When Ti3Pd5 (space group P4/mmm) (+2.4% [100] uniaxial strain) is calculated with HSE06, the average volume per atom is 15.3 A^3/atom. We ran HSE06@PBE on Cd4SnSiO8 (space group P2/m) (at 4.5 GPa) and found that its theoretical minimum direct band gap is 2.405 eV. We ran r²SCAN on Au2CoSn (space group Fm-3m) (remark: not the ground state; doubtful) and found that its total-energy difference E − E_P4/mmm is -29.56 meV atom⁻¹. When Re3Fe3Ga2 (space group Pmmm) is calculated with PBEsol, the average DOS within approximately ±0.2 eV of the Fermi level is 0.982 states/eV per atom, the spin polarization near EF is -16.24 % and the maximum local spin moment is 2.304 Bohr magnetons.